r2SCAN+rVV10 gives Heusler AlCu2Sc a W_adh with MgO(001) (DFT, r²SCAN+rVV10) of 1.42 J m⁻².
r2SCAN+rVV10 predicts that tetragonal yttrium rhodium silicide YRh2Si2 (I4/mmm) (partner: MgO(001)) has a W_adh with MgO(001) (DFT, r²SCAN+rVV10) of 1.18 J m⁻².
r2SCAN+rVV10 predicts that rock-salt BiY (partner: MgO(001)) has a W_adh with MgO(001) (DFT, r²SCAN+rVV10) of 0.64 J m⁻².
r2SCAN+rVV10 predicts that hexagonal hafnium germanide Hf5Ge3 (P63/mcm) (partner: MgO(001), face: (1 0 1)) has a W_adh with MgO(001) (DFT, r²SCAN+rVV10) of 1.23 J m⁻² and a wetting ratio Wad/2γ with MgO(001) (r²SCAN+rVV10) of 0.27.
r2SCAN+rVV10 gives cubic niobium rhodium antimonide NbRhSb (F-43m) a W_adh with MgO(001) (DFT, r²SCAN+rVV10) of 0.88 J m⁻², a specific interfacial energy σ with the (001) face of MgO calculated using r2SCAN+rVV10 of 1.71 J m⁻² and a wetting ratio Wad/2γ with MgO(001) (r²SCAN+rVV10) of 0.33.
r2SCAN+rVV10 predicts that orthorhombic vanadium boride VB (Pnma) (partner: MgO(001), face: (0 0 1)) has a W_adh with MgO(001) (DFT, r²SCAN+rVV10) of 2.04 J m⁻².
r2SCAN+rVV10 gives tetragonal cesium iridium antimonide CsIr2Sb2 (I4/mmm) a W_adh with MgO(001) (DFT, r²SCAN+rVV10) of 0.20 J m⁻², a specific interfacial energy σ with the (001) face of MgO calculated using r2SCAN+rVV10 of 1.49 J m⁻² and a wetting ratio Wad/2γ with MgO(001) (r²SCAN+rVV10) of 0.23.
r2SCAN+rVV10 predicts that η2-AlCu (C2/m) has a W_adh with MgO(001) (DFT, r²SCAN+rVV10) of 1.25 J m⁻².
r2SCAN+rVV10 gives SnHf2C MAX phase (P63/mmc) a W_adh with MgO(001) (DFT, r²SCAN+rVV10) of 1.24 J m⁻².
r2SCAN+rVV10 gives tetragonal yttrium iron silicide YFe2Si2 (I4/mmm) a W_adh with MgO(001) (DFT, r²SCAN+rVV10) of 0.77 J m⁻².
r2SCAN+rVV10 predicts that orthorhombic Ni-Ir compound Ni2Ir (Cmcm) (partner: MgO(001), face: (1 3 1)) has a W_adh with MgO(001) (DFT, r²SCAN+rVV10) of 1.03 J m⁻², a wetting ratio Wad/2γ with MgO(001) (r²SCAN+rVV10) of 0.20 and a specific interfacial energy σ with the (001) face of MgO calculated using r2SCAN+rVV10 of 2.77 J m⁻².
r2SCAN+rVV10 predicts that orthorhombic ordered Ta0.5Nb0.5 (Cmmm) has a W_adh with MgO(001) (DFT, r²SCAN+rVV10) of 1.01 J m⁻², a specific interfacial energy σ with the (001) face of MgO calculated using r2SCAN+rVV10 of 3.17 J m⁻² and a wetting ratio Wad/2γ with MgO(001) (r²SCAN+rVV10) of 0.17.
r2SCAN+rVV10 gives Sn3Ge (P-4m2) a W_adh with MgO(001) (DFT, r²SCAN+rVV10) of 0.33 J m⁻² and a wetting ratio Wad/2γ with MgO(001) (r²SCAN+rVV10) of 0.20.
r2SCAN+rVV10 gives orthorhombic hafnium zinc nitride Hf2ZnN (Cmcm) a W_adh with MgO(001) (DFT, r²SCAN+rVV10) of 1.47 J m⁻².
r2SCAN+rVV10 predicts that orthorhombic nickel palladium silicide Ni2PdSi (Cmcm) has a W_adh with MgO(001) (DFT, r²SCAN+rVV10) of 1.16 J m⁻², a specific interfacial energy σ with the (001) face of MgO calculated using r2SCAN+rVV10 of 2.30 J m⁻² and a wetting ratio Wad/2γ with MgO(001) (r²SCAN+rVV10) of 0.27.
r2SCAN+rVV10 predicts that monoclinic scandium molybdenum nitride Sc5MoN6 (C2/m) has a W_adh with MgO(001) (DFT, r²SCAN+rVV10) of 0.74 J m⁻², a specific interfacial energy σ with the (001) face of MgO calculated using r2SCAN+rVV10 of 2.94 J m⁻² and a wetting ratio Wad/2γ with MgO(001) (r²SCAN+rVV10) of 0.15.
r2SCAN+rVV10 predicts that cubic indium bismuth arsenide In4BiAs3 (P-43m) (partner: MgO(001)) has a W_adh with MgO(001) (DFT, r²SCAN+rVV10) of 0.36 J m⁻² and a wetting ratio Wad/2γ with MgO(001) (r²SCAN+rVV10) of 0.32.
r2SCAN+rVV10 predicts that Rh2ZrSi (Cmcm) has a W_adh with MgO(001) (DFT, r²SCAN+rVV10) of 1.24 J m⁻², a specific interfacial energy σ with the (001) face of MgO calculated using r2SCAN+rVV10 of 2.53 J m⁻² and a wetting ratio Wad/2γ with MgO(001) (r²SCAN+rVV10) of 0.25.
r2SCAN+rVV10 gives Cd2Ge2As3N (C2) a W_adh with MgO(001) (DFT, r²SCAN+rVV10) of 0.38 J m⁻² and a wetting ratio Wad/2γ with MgO(001) (r²SCAN+rVV10) of 0.22.
r2SCAN+rVV10 predicts that tetragonal BeSiSb2 (I-42d) (partner: MgO(001), face: (1 0 2)) has a W_adh with MgO(001) (DFT, r²SCAN+rVV10) of 0.28 J m⁻², a wetting ratio Wad/2γ with MgO(001) (r²SCAN+rVV10) of 0.14 and a specific interfacial energy σ with the (001) face of MgO calculated using r2SCAN+rVV10 of 1.97 J m⁻².
r2SCAN+rVV10 gives Sr3Al2Sn2 (Immm) (partner: MgO(001)) a W_adh with MgO(001) (DFT, r²SCAN+rVV10) of 0.44 J m⁻², a wetting ratio Wad/2γ with MgO(001) (r²SCAN+rVV10) of 0.44 and a specific interfacial energy σ with the (001) face of MgO calculated using r2SCAN+rVV10 of 1.33 J m⁻².
r2SCAN+rVV10 predicts that TaSiAs (P4/nmm) has a W_adh with MgO(001) (DFT, r²SCAN+rVV10) of 0.44 J m⁻².
r2SCAN+rVV10 gives orthorhombic Co-Ni compound CoNi2 (Cmcm) a W_adh with MgO(001) (DFT, r²SCAN+rVV10) of 1.05 J m⁻², a specific interfacial energy σ with the (001) face of MgO calculated using r2SCAN+rVV10 of 2.77 J m⁻² and a wetting ratio Wad/2γ with MgO(001) (r²SCAN+rVV10) of 0.21.
r2SCAN+rVV10 gives LaSi (Cmcm) a W_adh with MgO(001) (DFT, r²SCAN+rVV10) of 0.47 J m⁻², a specific interfacial energy σ with the (001) face of MgO calculated using r2SCAN+rVV10 of 1.85 J m⁻² and a wetting ratio Wad/2γ with MgO(001) (r²SCAN+rVV10) of 0.22.
r2SCAN+rVV10 predicts that monoclinic zirconium niobium carbide Zr5NbC3 (C2/m) has a W_adh with MgO(001) (DFT, r²SCAN+rVV10) of 1.32 J m⁻².